Formula, Symmetry, Method, Remark, Formation energy [eV/atom]
SnCs2Br2Cl2I2, Fmmm, r²SCAN, -, -1.52
Ca3S2Te, P-3m1, r²SCAN, -, -2.23
Ta2Cs2TeSSe4, P1, rev-vdW-DF2, -, -1.03
Sr3Mg2CoO6, C2, rev-vdW-DF2, doubtful: it includes the strain energy of another functional's geometry, -2.51